crystal & symmetry & case & functional & remark & result \\
\hline
GaAl$_{11}$Cu$_{2}$Ti$_{2}$ & P1, no. 1 & far pair & HISS & doubtful: it includes the strain energy of another functional's geometry & interaction energy of the pair (negative for attraction) -0.142 eV \\
PdPt$_{2}$Ca$_{4}$ & R-3m, no. 166 & - & MS1 & - & formation energy -0.68 eV/atom \\
Ga$_{5}$In$_{2}$P$_{3}$Sb$_{4}$ & Cm, no. 8 & - & DFT-r2SCAN & - & lattice constant a 7.324 Å; lattice constant b 4.223 Å; lattice constant c 24.26 Å \\
Cs3SbTe3 & R3m & - & DFT-PBEsol & - & theoretical band gap 1.07 eV \\
Sn$_{2}$PdPt$_{3}$La$_{2}$ & P3m1, no. 156 & (11-20) surface plane, 6.9 Å film & DFT-r2SCAN & - & surface energy 1.10 J/m2 \\
Al$_{3}$Cu$_{2}$RhHf$_{3}$ & P31m, no. 157 & neutral Al on the Cu site, 54-atom cell, from the pure elements & MACE-MPA-0 (machine-learned potential) & - & formation energy -0.05 eV \\
Sc$_{2}$LaMg$_{9}$ & C2/m, no. 12 & neutral Mg vacancy (10-fold site), 36-atom cell, from the pure elements & DFT-r2SCAN & - & formation energy 1.14 eV \\
Hf2SnS4Se2 & P3m1 & As substituting for S (site 4 of 4), 1 in 16 & DFT (LDA) & doubtful: it includes the strain energy of another functional's geometry & substitution energy 2.67 eV \\
Ti6Al2N & P-3m1 & - & HISS & - & density of states within about 0.4 eV of the Fermi level 0.581 states/eV per atom \\
NiZr$_{4}$P & P4/mcc, no. 124 & (101) surface plane, 8.1 Å film & DFT-r2SCAN & - & work function 3.41 eV \\
CaBaLi$_{2}$P$_{2}$ & P-3m1, no. 164 & (11-20) surface plane, 8.8 Å film & DFT (LDA) & - & electron affinity 1.75 eV \\
Rh3Al4 & R-3m & (0001) surface, 20.2 Å film & DFT-PBEsol & - & density of states within about 0.2 eV of the Fermi level 0.463 states/eV per atom \\